First-principles data

formula	space group	case	functional	remark	result
Al₄InZn₃Sr₂	C222	Ni substituting for Zn (4-fold site), 1 in every 9 substituted	PBEsol	-	ΔE_sub -0.06 eV
La₃GeSe₂	C2/m	-	r2SCAN	-	a 7.558 Å; b-axis lattice constant 13.13 Å; lattice parameter c 4.381 Å
BaO₆Cl₂	Fdd2	F substituting for O (site 2 of 3), 1 in every 24 substituted	SevenNet-0 (machine-learned potential)	-	ΔE_sub -1.48 eV
CuMoTiZr	F4̄3m	Hf substituting for Ti, 1 in every 8 substituted	r2SCAN	-	a 6.426 Å; average distance from the impurity site to the 8 nearest atoms 2.821 Å; per-atom volume change ΔV/V_0 1.007 %
Ni₃Cu₂Ge₂(0001)	R3̄m	12.3 Å thick film	r2SCAN+rVV10	-	work function φ 4.20 eV
PtSnS₃Se	Cm	-	HISS+SOC	-	calculated energy band gap 2.07 eV
Ag15InSn4	P4/mmm	-	r2SCAN	-	a 4.188 Å; lattice parameter c 21.42 Å
In₃CuPd₂La₃(101̄0)	P6̄2m	13.2 Å thick film	r2SCAN	-	E_surf 1.14 J/m2
Cs4CaF5	I4/m	-	LDA	-	DOS within ~0.2 eV of E_F 0.140 states/eV per atom
TeSe₂	R3̄m	2D slab, 2 ML	HSE06+D3	-	calculated smallest direct gap 1.222 eV
NiIr₂(001)	Pnma	3.9 Å thick film	r2SCAN	-	DOS within ~0.2 eV of E_F 0.855 states/eV per atom; spin polarization near E_F 2.01 %; largest local spin magnetic moment μ_spin 0.992 μB
BiAg₂Pd₅	C2/m	-	HSE06	-	DOS within ~0.4 eV of E_F 0.291 states/eV per atom
La2SbSe	R-3m	(11-20) surface, 11.1 Å film	PBEsol	-	calculated energy band gap 0.00 eV
CuBa₂N₂	I4/mmm	Rb substituting for Ba, 1 in every 10 substituted	r2SCAN	-	DOS within ~0.4 eV of E_F 0.614 states/eV per atom
MnLu₂Se₄	I4₁/amd	Hf substituting for Lu, 1 in every 8 substituted	optPBE-vdW	doubtful: it includes the strain energy of another functional's geometry	ΔE_sub 1.72 eV
Pb₈SeS₅Te₂	Fmm2	-	HSE06	-	mean interatomic distance between sulfur and its 6 nearest neighbouring atoms 3.075 Å